DFT results

With r2SCAN+rVV10, we obtain for Pt₄ZrSTe₉ (#8) (in the unit cell of Hf₄ZrSTe₉) a mean distance to the nearest neighbour of 2.656 Å and a mean distance from the Pt site to its first shell of neighbours of 2.676 Å. Calculations on MnBPb (#11) (90° spin-spiral state) with PBEsol yield a mean distance to the nearest neighbour of 2.197 Å.